Computed values

## reaction Sc(Cp)* + H* → Sc* + CpH* on Al/Sc-terminated Al3Sc(111)
harmonic transition-state theory on RPBE//rev-vdW-DF2 results
remark: the saddle is only one stage's, and another may be higher; DFT didn't follow the whole path
log10 of the forward rate constant in s⁻¹ (200 °C, per site at unit coverages): -21.8
log10 of the forward rate constant in s⁻¹ (300 °C, per site at unit coverages): -15.9
log10 of the forward rate constant in s⁻¹ (400 °C, per site at unit coverages): -11.8
log10 of the backward rate constant in s⁻¹ (300 °C, per site at unit coverages): 7.0

## the reaction H2* → 2 H* on Ir(111) precovered with 7.8 CH per nm², 1.03 nm² cell
harmonic transition-state theory on RPBE//rev-vdW-DF2 results
remark: a stray imaginary mode, so a lower structure may lie near; the saddle is mainly another motion than the bond's breaking
log10 of the forward rate constant in s⁻¹ (200 °C): 6.4
log10 of the forward rate constant in s⁻¹ (300 °C): 7.3
log10 of the forward rate constant in s⁻¹ (400 °C): 8.0
log10 of the backward rate constant in s⁻¹ (300 °C, per site at unit coverages): 7.6
log10 of the reaction probability per collision from the gas (300 °C, if the layer doesn't block it): -4.6

## formation of SiCl3* and Me-amd* from SiCl3N(C(CH3)(NCH3))(CH3)* on the Si-terminated (011) facet of RhSi in the MnP structure (indexed with b < a < c), Me-amd: N,N'-dimethylacetamidinate
harmonic transition-state theory on RPBE//rev-vdW-DF2 results
remark: a lower, chelated state may have been missed; a lower path, on which other bonds change too, may exist; only an estimate, as no saddle converged; the reactant is unbound in this method, so this means little
log10 of the forward rate constant in s⁻¹ (200 °C): -2.8
log10 of the forward rate constant in s⁻¹ (300 °C): 0.2
log10 of the forward rate constant in s⁻¹ (400 °C): 2.3

## CH3CHCH2(ads) → CH3CCH2(ads) + H(ads) on the Cu(111) surface
harmonic transition-state theory on optB88-vdW//rev-vdW-DF2 results
remark: the same calculation in rev-vdW-DF2 missed its lab check on barriers
log10 of the forward rate constant in s⁻¹ (200 °C): -0.8
log10 of the forward rate constant in s⁻¹ (300 °C): 1.6
log10 of the forward rate constant in s⁻¹ (400 °C): 3.3
log10 of the backward rate constant in s⁻¹ (300 °C, per site at unit coverages): 8.6
log10 of the reaction probability per collision from the gas (300 °C): -10.9

## the reaction Al(CH3)F* → Al(CH3)* + F* on Rh(211)
harmonic transition-state theory on rev-vdW-DF2 results
remark: this method missed its lab check on barriers
log10 of the forward rate constant in s⁻¹ (200 °C): 5.3
log10 of the forward rate constant in s⁻¹ (300 °C): 6.7
log10 of the forward rate constant in s⁻¹ (400 °C): 7.6
log10 of the backward rate constant in s⁻¹ (300 °C, per site at unit coverages): 9.7

## ligand-dissociation step Ru(CH3C(CH2)CC(CH2)CH3)* ⟶ Ru* + CH3C(CH2)CC(CH2)CH3* at the Ru(10-11) surface
harmonic transition-state theory on RPBE//rev-vdW-DF2 results
remark: only an estimate, as no saddle converged
log10 of the forward rate constant in s⁻¹ (200 °C): 7.9
log10 of the forward rate constant in s⁻¹ (300 °C): 8.9
log10 of the forward rate constant in s⁻¹ (400 °C): 9.6
log10 of the backward rate constant in s⁻¹ (300 °C, per site at unit coverages): 3.7

## the reaction CCCCC* → CCC* + C2* on Si-terminated tetragonal WSi2(112)
harmonic transition-state theory on RPBE//rev-vdW-DF2 results
remark: the surface itself rearranges
log10 of the forward rate constant in s⁻¹ (200 °C): -5.8
log10 of the forward rate constant in s⁻¹ (300 °C): -2.4
log10 of the forward rate constant in s⁻¹ (400 °C): 0.0
log10 of the backward rate constant in s⁻¹ (300 °C, per site at unit coverages): 1.9

## H atom transfer from adsorbed C2H5 to the Al-terminated θ-CuAl2(001) surface, leaving CH3CH*
harmonic transition-state theory on rev-vdW-DF2 results
remark: this method missed its lab check on barriers
log10 of the forward rate constant in s⁻¹ (200 °C): -1.5
log10 of the forward rate constant in s⁻¹ (300 °C): 1.0
log10 of the forward rate constant in s⁻¹ (400 °C): 2.8
log10 of the backward rate constant in s⁻¹ (300 °C, per site at unit coverages): 1.2

## reaction Ni(tmeda)Cl2* → Ni(tmeda)Cl* + Cl* on Ni-terminated δ-Ni2Si(100) (axes b < a < c), tmeda: tetramethylethylenediamine
harmonic transition-state theory on r2SCAN+rVV10//rev-vdW-DF2 results
remark: the same calculation in rev-vdW-DF2 missed its lab check on barriers; may be bound too weakly, as this method favours another spin
log10 of the forward rate constant in s⁻¹ (200 °C): 13.0
log10 of the forward rate constant in s⁻¹ (300 °C): 13.1
log10 of the forward rate constant in s⁻¹ (400 °C): 13.1
log10 of the backward rate constant in s⁻¹ (300 °C, per site at unit coverages): -0.2
log10 of the reaction probability per collision from the gas (300 °C): 0.0

## the reaction CNH* → NH* + C* on Al-terminated RuAl(100)
harmonic transition-state theory on RPBE//rev-vdW-DF2 results
log10 of the forward rate constant in s⁻¹ (200 °C): 0.5
log10 of the forward rate constant in s⁻¹ (300 °C): 2.7
log10 of the forward rate constant in s⁻¹ (400 °C): 4.3
log10 of the backward rate constant in s⁻¹ (300 °C, per site at unit coverages): 4.2

## cyclo[CH(SiH)CHCHCHCH](ads) → Cp(ads) + SiH(ads) on the Si-terminated (111) surface of C54-TiSi2
harmonic transition-state theory on rev-vdW-DF2 results
remark: this method missed its lab check on barriers
log10 of the forward rate constant in s⁻¹ (200 °C): 6.9
log10 of the forward rate constant in s⁻¹ (300 °C): 7.9
log10 of the forward rate constant in s⁻¹ (400 °C): 8.6

## surface step NiCl* + H* → Ni* + HCl* on a Ni(111) surface
harmonic transition-state theory on optB88-vdW//rev-vdW-DF2 results
remark: the same calculation in rev-vdW-DF2 missed its lab check on barriers; probably too high; only an estimate, as no saddle converged
log10 of the forward rate constant in s⁻¹ (200 °C, per site at unit coverages): -3.0
log10 of the forward rate constant in s⁻¹ (300 °C, per site at unit coverages): 0.3
log10 of the forward rate constant in s⁻¹ (400 °C, per site at unit coverages): 2.6

## the reaction CH3CH2CH2* → CH3CHCH2* + H* on Si-terminated CoSi2(111)
harmonic transition-state theory on rev-vdW-DF2 results
remark: this method missed its lab check on barriers
log10 of the forward rate constant in s⁻¹ (200 °C): 2.2
log10 of the forward rate constant in s⁻¹ (300 °C): 4.0
log10 of the forward rate constant in s⁻¹ (400 °C): 5.3
log10 of the backward rate constant in s⁻¹ (300 °C, per site at unit coverages): 8.3

## reaction CCHC(C)O* + O* → CCC(C)O* + OH* on the Mo(321) surface
harmonic transition-state theory on RPBE//rev-vdW-DF2 results
log10 of the forward rate constant in s⁻¹ (200 °C, per site at unit coverages): -5.4
log10 of the forward rate constant in s⁻¹ (300 °C, per site at unit coverages): -2.1
log10 of the forward rate constant in s⁻¹ (400 °C, per site at unit coverages): 0.2
log10 of the backward rate constant in s⁻¹ (300 °C, per site at unit coverages): 3.3

## reaction Mo((CH3)3CN)(NH3)* → Mo((CH3)3CN)(NH2)* + H* on Mo/N-terminated β-Mo2N(001)
harmonic transition-state theory on r2SCAN+rVV10//rev-vdW-DF2 results
remark: the same calculation in rev-vdW-DF2 missed its lab check on barriers; the program warned about an electronic state
log10 of the forward rate constant in s⁻¹ (200 °C): 10.8
log10 of the forward rate constant in s⁻¹ (300 °C): 11.1
log10 of the forward rate constant in s⁻¹ (400 °C): 11.3
log10 of the backward rate constant in s⁻¹ (300 °C, per site at unit coverages): -2.9

## the reaction cyclo[CH(Si)CHCHCHCH]* → (Cp)* + Si* on Si-terminated ZrSi2(021) (axes c < a < b)
harmonic transition-state theory on r2SCAN+rVV10//rev-vdW-DF2 results
remark: the same calculation in rev-vdW-DF2 missed its lab check on barriers; the saddle has no imaginary mode on a rigid slab
log10 of the forward rate constant in s⁻¹ (200 °C): 8.6
log10 of the forward rate constant in s⁻¹ (300 °C): 9.2
log10 of the forward rate constant in s⁻¹ (400 °C): 9.6
log10 of the backward rate constant in s⁻¹ (300 °C, per site at unit coverages): 7.5

## the reaction Ti(CH3CH(CH2)CH3)I3* → Ti(CH3C(CH2)CH3)I3* + H* on Al-terminated γ-TiAl(110)
harmonic transition-state theory on rev-vdW-DF2 results
remark: this method missed its lab check on barriers; further bonds break past the saddle
log10 of the forward rate constant in s⁻¹ (200 °C): 3.5
log10 of the forward rate constant in s⁻¹ (300 °C): 5.2
log10 of the forward rate constant in s⁻¹ (400 °C): 6.4
log10 of the backward rate constant in s⁻¹ (300 °C, per site at unit coverages): 5.7

## decomposition of surface-bound CH3CCC(CH3)O to CH3C(O)CCCH2* and H* on Ru/Si-terminated CsCl-type RuSi (110)
harmonic transition-state theory on r2SCAN+rVV10//rev-vdW-DF2 results
remark: the same calculation in rev-vdW-DF2 missed its lab check on barriers
log10 of the forward rate constant in s⁻¹ (200 °C): 7.2
log10 of the forward rate constant in s⁻¹ (300 °C): 8.2
log10 of the forward rate constant in s⁻¹ (400 °C): 8.9
log10 of the backward rate constant in s⁻¹ (300 °C, per site at unit coverages): 9.4
log10 of the reaction probability per collision from the gas (300 °C): 0.0

## reaction CH3CH* + O* → CH3C* + OH* on the W(110) surface
harmonic transition-state theory on rev-vdW-DF2 results
remark: this method missed its lab check on barriers
log10 of the forward rate constant in s⁻¹ (200 °C, per site at unit coverages): 1.6
log10 of the forward rate constant in s⁻¹ (300 °C, per site at unit coverages): 3.6
log10 of the forward rate constant in s⁻¹ (400 °C, per site at unit coverages): 5.1
log10 of the backward rate constant in s⁻¹ (300 °C, per site at unit coverages): 5.8

## reaction CH3* → CH2* + H* on Al/Ni-terminated NiAl(110) precovered with 8.5 CH3 per nm², 0.94 nm² surface supercell
harmonic transition-state theory on optB88-vdW//rev-vdW-DF2 results
remark: the same calculation in rev-vdW-DF2 missed its lab check on clean surfaces' barriers; the layer rearranges into a higher form than its reference, and a lower one may exist
log10 of the forward rate constant in s⁻¹ (200 °C): 4.9
log10 of the forward rate constant in s⁻¹ (300 °C): 6.4
log10 of the forward rate constant in s⁻¹ (400 °C): 7.4
log10 of the backward rate constant in s⁻¹ (300 °C, per site at unit coverages): 7.6

## dissociation of Al(Me-amd)I* into AlI* and Me-amd* on Al/Co-terminated CoAl(110), Me-amd: N,N'-dimethylacetamidinate
harmonic transition-state theory on r2SCAN+rVV10//rev-vdW-DF2 results
remark: the same calculation in rev-vdW-DF2 missed its lab check on barriers; a bond is so stretched that an adsorbate may be little more than its pieces; the barrier may be far too high, as the path may not begin at the reactant's lowest pose; the slab's lower magnetic state isn't used
log10 of the forward rate constant in s⁻¹ (200 °C): -0.8
log10 of the forward rate constant in s⁻¹ (300 °C): 1.0
log10 of the forward rate constant in s⁻¹ (400 °C): 2.3

## the reaction Ta(Cp)* + H* → Ta* + CpH* on Al-terminated Al3Ta(110)
harmonic transition-state theory on optB88-vdW//rev-vdW-DF2 results
remark: the same calculation in rev-vdW-DF2 missed its lab check on barriers; only an estimate, as no saddle converged
log10 of the forward rate constant in s⁻¹ (200 °C, per site at unit coverages): -16.0
log10 of the forward rate constant in s⁻¹ (300 °C, per site at unit coverages): -10.6
log10 of the forward rate constant in s⁻¹ (400 °C, per site at unit coverages): -6.9
log10 of the backward rate constant in s⁻¹ (300 °C, per site at unit coverages): 9.2

## reaction Ta((CH3)3CN)(N(CH3)2)(NH2)* → Ta((CH3)3CN)(N(CH3)2)(NH)* + H* on N-terminated ε-TaN(10-11)
harmonic transition-state theory on optB88-vdW//rev-vdW-DF2 results
remark: the same calculation in rev-vdW-DF2 missed its lab check on barriers
log10 of the forward rate constant in s⁻¹ (200 °C): 5.0
log10 of the forward rate constant in s⁻¹ (300 °C): 6.5
log10 of the forward rate constant in s⁻¹ (400 °C): 7.5
log10 of the backward rate constant in s⁻¹ (300 °C, per site at unit coverages): -4.0

## decomposition of chemisorbed or physisorbed C2H4 to surface-bound CH2CH and H on N/Ti-terminated TiN(100)
harmonic transition-state theory on rev-vdW-DF2 results
remark: this method missed its lab check on barriers
log10 of the forward rate constant in s⁻¹ (200 °C): -1.1
log10 of the forward rate constant in s⁻¹ (300 °C): 1.2
log10 of the forward rate constant in s⁻¹ (400 °C): 2.9
log10 of the backward rate constant in s⁻¹ (300 °C, per site at unit coverages): 8.8
log10 of the reaction probability per collision from the gas (300 °C): -10.7

## cleavage of hydrogen from surface-bound SiHCl2, with SiCl2 and H both staying adsorbed, on Mo3Si(110) terminated by silicon
harmonic transition-state theory on optB88-vdW//rev-vdW-DF2 results
remark: the same calculation in rev-vdW-DF2 missed its lab check on barriers
log10 of the forward rate constant in s⁻¹ (200 °C): 8.6
log10 of the forward rate constant in s⁻¹ (300 °C): 9.4
log10 of the forward rate constant in s⁻¹ (400 °C): 9.9
log10 of the backward rate constant in s⁻¹ (300 °C, per site at unit coverages): 11.5

## B2* dissociation into 2 B* on the Si-terminated PtSi(011) surface (lattice parameters b < a < c)
harmonic transition-state theory on r2SCAN+rVV10//rev-vdW-DF2 results
remark: the same calculation in rev-vdW-DF2 missed its lab check on barriers; the saddle has no imaginary mode on a rigid slab; the barrier may be too low, as DFT didn't follow the whole path
log10 of the forward rate constant in s⁻¹ (200 °C): -0.9
log10 of the forward rate constant in s⁻¹ (300 °C): 1.4
log10 of the forward rate constant in s⁻¹ (400 °C): 3.1
log10 of the backward rate constant in s⁻¹ (300 °C, per site at unit coverages): 4.8

## the reaction AlCpI* → AlI* + (Cp)* on Al/Rh-terminated RhAl(110)
harmonic transition-state theory on r2SCAN+rVV10//rev-vdW-DF2 results
remark: the same calculation in rev-vdW-DF2 missed its lab check on barriers
log10 of the forward rate constant in s⁻¹ (200 °C): 9.4
log10 of the forward rate constant in s⁻¹ (300 °C): 10.2
log10 of the forward rate constant in s⁻¹ (400 °C): 10.7
log10 of the backward rate constant in s⁻¹ (300 °C, per site at unit coverages): 10.6